First-principles data

[r2SCAN] Sr2RhZn2 [C2/m]: mean Bader basin volume (Sr) = 22.0 Å³, mean Bader basin volume (Rh) = 29.1 Å³, mean Bader basin volume (Zn) = 27.4 Å³
[r2SCAN+U] Tl2Co(H2P2O7)2·2H2O [P-1]: mean Bader basin volume (Tl) = 31.0 Å³, mean Bader basin volume (Co) = 9.2 Å³, mean Bader basin volume (H) = 1.5 Å³, mean Bader basin volume (P) = 2.9 Å³, mean Bader basin volume (O) = 16.8 Å³
[r2SCAN+rVV10] Br2 Eu2 Se1 [P-3m1]: mean Bader basin volume (Eu) = 20.9 Å³, mean Bader basin volume (Se) = 36.9 Å³, mean Bader basin volume (Br) = 40.3 Å³
[r2SCAN] Co2 Ir3 Rh4 [C2/m]: mean Bader basin volume (Co) = 9.8 Å³, mean Bader basin volume (Rh) = 13.6 Å³, mean Bader basin volume (Ir) = 15.5 Å³
[r2SCAN] Ag3SnSb [P21/m]: mean Bader basin volume (Ag) = 19.0 Å³, mean Bader basin volume (Sn) = 22.8 Å³, mean Bader basin volume (Sb) = 27.7 Å³
[r2SCAN+rVV10] KBiHgBr6 [P312]: mean Bader basin volume (K) = 22.2 Å³, mean Bader basin volume (Bi) = 22.1 Å³, mean Bader basin volume (Hg) = 21.1 Å³, mean Bader basin volume (Br) = 40.9 Å³
[r2SCAN+U] Cu1 La2 O6 Ru1 [P-1]: mean Bader basin volume (La) = 17.8 Å³, mean Bader basin volume (Cu) = 8.8 Å³, mean Bader basin volume (Ru) = 10.3 Å³, mean Bader basin volume (O) = 11.7 Å³
[r2SCAN+rVV10] C6H4F3N [P212121]: mean Bader basin volume (C) = 9.3 Å³, mean Bader basin volume (H) = 4.9 Å³, mean Bader basin volume (N) = 15.9 Å³, mean Bader basin volume (F) = 15.7 Å³
[r2SCAN] Sr2Pt4InSb3 [P-4m2]: mean Bader basin volume (Sr) = 19.1 Å³, mean Bader basin volume (Pt) = 26.1 Å³, mean Bader basin volume (In) = 19.8 Å³, mean Bader basin volume (Sb) = 23.1 Å³
[r2SCAN] Al3 Ge2 Pd1 Zr3 [P-62m]: mean Bader basin volume (Zr) = 15.4 Å³, mean Bader basin volume (Pd) = 28.4 Å³, mean Bader basin volume (Al) = 10.1 Å³, mean Bader basin volume (Ge) = 26.1 Å³
[r2SCAN+U] La2 Ni2 O5 [C2/c]: mean Bader basin volume (La) = 18.0 Å³, mean Bader basin volume (Ni) = 10.1 Å³, mean Bader basin volume (O) = 11.7 Å³
[r2SCAN+rVV10] C12H24B2F8GdNa5O21 [R32]: mean Bader basin volume (F) = 15.5 Å³
[r2SCAN+rVV10] nitronium nitrate (N2O5): mean Bader basin volume (N) = 5.7 Å³, mean Bader basin volume (O) = 13.5 Å³
[r2SCAN] Ga1 Pd8 Te2 [Immm]: mean Bader basin volume (Pd) = 16.8 Å³, mean Bader basin volume (Ga) = 12.0 Å³, mean Bader basin volume (Te) = 19.6 Å³
[r2SCAN] Ag1 Al3 Mg1 [P-1]: mean Bader basin volume (Mg) = 6.8 Å³, mean Bader basin volume (Ag) = 25.4 Å³, mean Bader basin volume (Al) = 19.0 Å³
[r2SCAN] Ca5 Zn6 [Cmmm]: mean Bader basin volume (Ca) = 16.5 Å³, mean Bader basin volume (Zn) = 32.0 Å³
[r2SCAN] Cu3 Sb4 Sm3 [I-43d]: mean Bader basin volume (Sm) = 19.0 Å³, mean Bader basin volume (Cu) = 15.9 Å³, mean Bader basin volume (Sb) = 30.2 Å³
[r2SCAN] Ni4RuGa5 [P4/mmm]: mean Bader basin volume (Ni) = 12.2 Å³, mean Bader basin volume (Ru) = 15.8 Å³, mean Bader basin volume (Ga) = 11.7 Å³
[r2SCAN] Ba3 Cu2 Pd7 [R-3m]: mean Bader basin volume (Ba) = 23.3 Å³, mean Bader basin volume (Pd) = 20.1 Å³, mean Bader basin volume (Cu) = 13.7 Å³
[r2SCAN] La1 Sc1 Si1 [P4/nmm]: mean Bader basin volume (La) = 27.3 Å³, mean Bader basin volume (Sc) = 13.8 Å³, mean Bader basin volume (Si) = 35.6 Å³
[r2SCAN+rVV10] Br1 I1 Sn1 [P3m1]: mean Bader basin volume (Sn) = 24.5 Å³, mean Bader basin volume (I) = 47.1 Å³, mean Bader basin volume (Br) = 39.0 Å³
[r2SCAN] Ga11 La5 Ni6 [Cmmm]: mean Bader basin volume (La) = 21.3 Å³, mean Bader basin volume (Ni) = 15.7 Å³, mean Bader basin volume (Ga) = 18.4 Å³
[r2SCAN] Au1 Ca1 Si2 Zn1 [I-4m2]: mean Bader basin volume (Ca) = 13.5 Å³, mean Bader basin volume (Au) = 24.3 Å³, mean Bader basin volume (Zn) = 14.7 Å³, mean Bader basin volume (Si) = 19.2 Å³
[r2SCAN] Bi2 Ga1 In8 [Immm]: mean Bader basin volume (In) = 26.7 Å³, mean Bader basin volume (Ga) = 21.8 Å³, mean Bader basin volume (Bi) = 34.5 Å³